First-principles data

PBEsol predicts that the (001) surface of ScMnGe [P4/nmm] (13.4 Å film) has a work function Φ of 3.23 eV.